Calculated properties

GaAlS$_{2}$Se (space group Cm), +0.5% isotropic strain within the (100) plane
functional: DFT (r2SCAN)
volume: 23.3 Å³ per atom

Rb2LiAlF6 (space group P-3m1), -3% biaxial strain in the (11-20) plane, other dimensions held
functional: DFT (r2SCAN)
remark: without LO-TO splitting
highest zone-center phonon frequency: 756 cm⁻¹

Ba$_{4}$CaBi$_{2}$O$_{2}$ (space group P4/mmm)
functional: MACE-MPA-0 (machine-learned potential)
shear modulus (Hill average): 16.92 GPa
Young's modulus (Hill average): 43.89 GPa
elastic constant C11: 53.36 GPa
elastic constant C12: 32.95 GPa
elastic constant C13: 21.32 GPa
elastic constant C33: 66.08 GPa

Rb2SnCd2Te4 (space group C2/m)
functional: hybrid DFT (HSE06)
theoretical band gap: 1.50 eV

Sr4O2SBr2 (space group C2/m)
functional: DFT (r2SCAN)
remark: without LO-TO splitting
highest zone-center phonon frequency: 486 cm⁻¹

In$_{2}$ZrBr$_{6}$ (space group P$\bar{3}$m1)
functional: vdW-DF3-opt2
elastic constant C44: 0.09 GPa

NaScAg$_{2}$Cl$_{6}$ (space group R3)
functional: DFT (PBEsol)
elastic Debye temperature: 178.9 K

CaAg$_{2}$Se$_{2}$ (space group P$\bar{3}$m1)
functional: PBEsol+D3(BJ)
formation energy: -0.87 eV per atom

Pd$_{10}$CoNi (space group I4/mmm)
functional: PET-OMat-S (machine-learned potential)
lowest optical phonon at the zone centre (negative if imaginary): 71.12 cm⁻¹

BeHf (space group Cmcm)
functional: PBEsol+SOC
density of states within about 0.2 eV of the Fermi level: 1.205 states/eV per atom
mean Fermi velocity: 2.685 10⁵ m/s

Cd3HgTe4 (space group R3m), +1.5% uniaxial strain along [1-100]
functional: Stillinger-Weber (force field)
lowest optical phonon at the zone centre (negative if imaginary): 31.37 cm⁻¹

Zn5Se3STe (space group Cm), +1% biaxial strain in the (001) plane
functional: evGW0@r²SCAN
theoretical smallest direct gap: 2.457 eV

Al3BP3As (space group Pmm2), +1.5% biaxial strain in the (001) plane
functional: DFT (r2SCAN)
volume: 19.0 Å³ per atom

ZrPt (space group Pmma)
functional: DFT (r2SCAN)
formation energy: -1.06 eV per atom
experiment: ZrPt (Cmcm): formation enthalpy = -190 kJ/mol

MgZn$_{5}$ (space group P$\bar{6}$m2)
functional: mBEEF
volume: 15.8 Å³ per atom

AlMo5 (space group Cmmm)
functional: hybrid DFT (HSE06)
remark: without LO-TO splitting
highest zone-center phonon frequency: 380 cm⁻¹